Computed values

crystal & system & method & remark & kinetic isotope effect on the reverse rate, hydrogen over deuterium (at 125 °C) & kinetic isotope effect on the reverse rate, hydrogen over deuterium (at 400 °C) \\
\hline
regular O site near the interface between amorphous InGaZn₄O₇ and amorphous HfO₂ on top of it & 2.0 Å into the amorphous InGaZn4O7 from interface 2, total charge +1, reaction: O-H → H on another O, sought towards the channel's middle & r²SCAN + harmonic transition-state theory & one path at one site in one model; only H's modes are counted; no tunnelling; not checked against measurements & 3.6 & 2.3 \\
oxygen vacancy near the a-HfO₂/a-In₃GaZn₂O₈ interface & 2.8 Å into the amorphous In3GaZn2O8 from interface 2, total charge +1, reaction: H in the O vacancy → the vacancy + H on a nearby anion & r²SCAN + harmonic transition-state theory & one path at one site in one model; the products have a lower arrangement; only H's modes are counted; no tunnelling; not checked against measurements & 5.8 & 2.9 \\
an O vacancy near the interface of amorphous HfO2 on amorphous InGa3Zn2O8 & 2.6 Å into the amorphous InGa3Zn2O8 from interface 2, total charge +1, reaction: H in the O vacancy → the vacancy + H on a nearby anion & r²SCAN + harmonic transition-state theory & one path at one site in one model; the products have a lower arrangement; only H's modes are counted; no tunnelling; not checked against measurements & 4.7 & 2.5 \\
regular O atom near the interface of amorphous Al2O3 on β-Ga2O3(-201) & 5.0 Å into the amorphous Al2O3 from interface 1, total charge +1, reaction: O-H → H on another O, sought towards the channel's middle & r²SCAN + harmonic transition-state theory & one path at one site in one model; the products have a lower arrangement; only H's modes are counted; no tunnelling; not checked against measurements & 3.9 & 2.4 \\
oxygen vacancy near the a-SiO₂/a-InGaZnO₄ interface & 3.1 Å into the amorphous InGaZnO4 from interface 2, total charge 0, reaction: the O vacancy + H2 → 2 H on its cations & r²SCAN + harmonic transition-state theory & one path at one site in one model; an end point may not be fully relaxed; more than one step, with one saddle converged; the path dips below its end; only H's modes are counted; no tunnelling; not checked against measurements & 0.8 & 1.0 \\
O vacancy near the interface of SiO₂ on Si₀.₇₅Ge₀.₂₅(001) strained to Si & 2.0 Å into the amorphous SiO2 from interface 1, total charge 0, reaction: Si-Si + H2 → Si-H + H-Si & r²SCAN + harmonic transition-state theory & one path at one site in one model; may include a change elsewhere in the stack; only H's modes are counted; no tunnelling; not checked against measurements & 2.7 & 1.9 \\
an In dangling bond (backed by two P and one O) near the interface of Al2O3 on In-terminated InP(001) & 0.4 Å into the InP from interface 2, the lower cation-terminated (001) face of InP against Al2O3, total charge 0, reaction: In-H → bare In + H in a nearby bond & r²SCAN + harmonic transition-state theory & one path at one site in one model; the bonds that change differ from those named; the products have a lower arrangement; only H's modes are counted; no tunnelling; not checked against measurements & 2.4 & 1.8 \\
V_N defect in the interface region of Si₂N₂O on Si(001) & 0.4 Å into the amorphous Si2N2O from interface 1, total charge +1, reaction: among the atoms of the N vacancy + H2, a step that breaks Si-Si and H-H and forms Si-H, Si-H and Si-H & r²SCAN + harmonic transition-state theory & one path at one site in one model; a more direct path may be much lower; the H2 is bound to the site; only H's modes are counted; no tunnelling; not checked against measurements & 1.7 & 1.4 \\
a Si dangling bond (backed by two Si and one O) near the interface of Al2O3 on Si(001) & 0.6 Å into the Si from interface 1, the upper (001) face of Si against Al2O3, total charge 0, reaction: Si• + H2O → Si-OH + H & r²SCAN + harmonic transition-state theory & one path at one site in one model; the released atom ends up bonded, not free; an end point may not be fully relaxed; more than one step, with one saddle converged; only H's modes are counted; no tunnelling; not checked against measurements & 2.3 & 1.8 \\
•C≡Si_3 centre near the polar-face 4H-SiC/SiO₂ interface & 0.8 Å into the 4H-SiC from interface 2, the C face, (000-1), of 4H-SiC against SiO2, total charge +1, reaction: C-H → bare C + H in a nearby bond & r²SCAN + harmonic transition-state theory & one path at one site in one model; only H's modes are counted; no tunnelling; the same calculation in HSE06 missed its lab check & 3.0 & 2.0 \\
As_2O≡Ga• centre near the interface of Al₂O₃ on Ga-terminated GaAs(001) & 0.5 Å into the GaAs from interface 2, the lower cation-terminated (001) face of GaAs against Al2O3, total charge +1, reaction: Ga-H + H in a bond of the channel → bare Ga + H2 & r²SCAN + harmonic transition-state theory & one path at one site in one model; the bonds that change differ from those named; only H's modes are counted; no tunnelling; not checked against measurements & 3.1 & 2.4 \\
an O vacancy near the interface of amorphous Al2O3 on bixbyite In2O3(001) & 1.2 Å into the amorphous Al2O3 from interface 1, total charge +2, reaction: H in the O vacancy + H on a nearby anion → the vacancy + H2 & r²SCAN + harmonic transition-state theory & one path at one site in one model; only H's modes are counted; no tunnelling; not checked against measurements & 2.7 & 2.2 \\
an O vacancy near the interface of SiO2 on Si(001) (model 2) & 1.4 Å into the Si from interface 1, total charge 0, reaction: Si-Si + H2 → Si-H + H-Si & r²SCAN + harmonic transition-state theory & one path at one site in one model; may include a change elsewhere in the stack; only H's modes are counted; no tunnelling; not checked against measurements & 2.7 & 1.9 \\
an O vacancy near the interface of monoclinic HfO2(001) on amorphous SiO2 & 6.0 Å into the amorphous SiO2 from interface 1, total charge 0, reaction: Si-Si + H2 → Si-H + H-Si & r²SCAN + harmonic transition-state theory & one path at one site in one model; an end point may not be fully relaxed; only H's modes are counted; no tunnelling; not checked against measurements & 2.6 & 1.9 \\
near-interface V_N in a pseudomorphic Al₀.₂₅Ga₀.₇₅N/GaN(0001) heterostructure & 1.0 Å into the Al0.25Ga0.75N from interface 1, the Ga face, (0001), of GaN against Al0.25Ga0.75N, total charge +2, reaction: H in the N vacancy → the vacancy + H on a nearby anion & r²SCAN + harmonic transition-state theory & one path at one site in one model; the products have a lower arrangement; only H's modes are counted; no tunnelling; not checked against measurements & 4.1 & 2.4 \\
an O vacancy near the interface of amorphous HfO2 on amorphous In2O3 & 1.6 Å into the amorphous In2O3 from interface 2, total charge +1, reaction: H in the O vacancy → the vacancy + H on a nearby anion & r²SCAN + harmonic transition-state theory & one path at one site in one model; may include a change elsewhere in the stack; the products have a lower arrangement; only H's modes are counted; no tunnelling; not checked against measurements & 4.9 & 2.6 \\
an N vacancy near the interface of Al2O3 on GaN(0001) & 0.9 Å into the GaN from interface 2, the N face, (000-1), of GaN against Al2O3, total charge +2, reaction: H in the N vacancy → the vacancy + H on a nearby anion & r²SCAN + harmonic transition-state theory & one path at one site in one model; the products have a lower arrangement; only H's modes are counted; no tunnelling; not checked against measurements & 4.2 & 2.5 \\
oxygen vacancy near the a-Al₂O₃/a-InGa₃Zn₂O₈ interface & 0.4 Å into the amorphous Al2O3 from interface 2, total charge +1, reaction: H in the O vacancy → the vacancy + H on a nearby anion & r²SCAN + harmonic transition-state theory & one path at one site in one model; the products have a lower arrangement; only H's modes are counted; no tunnelling; not checked against measurements & 3.9 & 2.3 \\
V_N near the Si₃N₄/GaN interface on the polar faces of GaN & 3.9 Å into the GaN from interface 1, the Ga face, (0001), of GaN against Si3N4, total charge +2, reaction: H in the N vacancy → the vacancy + H on a nearby anion & r²SCAN + harmonic transition-state theory & one path at one site in one model; a higher saddle may be missing; the products have a lower arrangement; only H's modes are counted; no tunnelling; not checked against measurements & 4.9 & 2.7 \\
Ga dangling bond with two As and one O back-bond near the Al₂O₃/cation-terminated In₀.₅Ga₀.₅As(001) interface & 0.5 Å into the In0.5Ga0.5As from interface 1, the upper cation-terminated (001) face of In0.5Ga0.5As against Al2O3, total charge 0, reaction: Ga-H → bare Ga + H in a nearby bond & r²SCAN + harmonic transition-state theory & one path at one site in one model; the bonds that change differ from those named; the products have a lower arrangement; only H's modes are counted; no tunnelling; not checked against measurements & 1.8 & 1.6 \\
silicon dangling bond back-bonded to three oxygen atoms near the interface of SiO₂ with Si₀.₅Ge₀.₅(001) coherently strained to Si & 3.6 Å into the amorphous SiO2 from interface 2, total charge 0, reaction: Si• + H2O → Si-OH + H & r²SCAN + harmonic transition-state theory & one path at one site in one model; an end point may not be fully relaxed; only H's modes are counted; no tunnelling; not checked against measurements & 1.4 & 1.4 \\
nitrogen vacancy near the SiO₂/GaN(11̄00) interface & 0.5 Å into the GaN from interface 1, total charge +1, reaction: the N vacancy + H2 → 2 H on its cations & r²SCAN + harmonic transition-state theory & one path at one site in one model; only H's modes are counted, with one too many at the saddle; no tunnelling; not checked against measurements & 0.6 & 0.7 \\
O vacancy near the interface of orthorhombic Hf₀.₅Zr₀.₅O₂(100) on amorphous SiO₂ & 1.8 Å into the amorphous SiO2 from interface 1, total charge 0, reaction: Si-Si + H2 → Si-H + H-Si & r²SCAN + harmonic transition-state theory & one path at one site in one model; the products have a lower arrangement; only H's modes are counted; no tunnelling; not checked against measurements & 2.9 & 2.0 \\
near-interface Ge dangling bond with three Ge back-bonds at SiO₂/Ge(001) & 0.7 Å into the Ge from interface 1, total charge +1, reaction: Ge-H + H on an anion → bare Ge + H2 & r²SCAN + harmonic transition-state theory & one path at one site in one model; only H's modes are counted; no tunnelling; not checked against measurements & 2.0 & 1.9 \\